First-principles data

rhombohedral Ta4Co7Ag (R-3m, #166), neutral vacant Co site (VCo) (next to 6 Co), 36-atom cell
functional: PBEsol+DMFT
largest local d moment surviving at long times in the paramagnet: 0.613 μB
largest instantaneous d-shell magnetic moment: 1.569 μB

tetragonal Ti2CrRh2CoAl2 (P-4m2, #115), Pt substitutional on Rh (PtRh) (site 1 of 2), 1 in 8
functional: PBEsol+DMFT
largest local d moment surviving at long times in the paramagnet: 2.040 μB
largest instantaneous d-shell magnetic moment: 2.700 μB

orthorhombic Ta3MoAsP3 (Amm2, #38)
functional: PBEsol+DMFT
largest local d moment surviving at long times in the paramagnet: 0.130 μB
largest instantaneous d-shell magnetic moment: 1.743 μB

monoclinic ZrS3 (P21/m, #11), Fe substitutional on S (FeS) (site 1 of 3), 4.17% Fe
functional: PBEsol+DMFT
largest local d moment surviving at long times in the paramagnet: 2.307 μB
largest instantaneous d-shell magnetic moment: 2.578 μB